Computed values

According to B3LYP-D4/C-PCM with 12 explicit outer waters, [Cu(CH2N5)2(OH)(H2O)2]⁻ dissolved in water (square pyramidal, doublet, ligand bound by 2 ring N; ligand, in any protonation state: 5-aminotetrazolate) has a mean bond length from Cu to the ligand's ring N of 2.001 Å, a mean bond length from Cu to hydroxide of 1.947 Å, a mean bond length from Cu to water of 2.220 Å, a number of hydrogen bonds donated to the outer waters of 3 and a number of hydrogen bonds accepted from the outer waters of 10.